Calculated properties

## W growth on W(110) by thermal ALD with sequential exposures to WBr5 and AlH3(N(CH3)3), doses: 10 Pa for 2 s then 100 Pa for 10 s, with 5 s purges
a mean-field microkinetic model on r2SCAN+rVV10//rev-vdW-DF2 (worse than guessing on published processes) results
remark: this model missed its lab check; saturation is unsure, as dense layers rebuild the surface; the cycles deposit an excess of the co-reactant's metal, off the film's composition, with solid C favoured; the co-reactant alone keeps depositing its own metal
net GPC (W, 400 °C): 19 atoms/nm²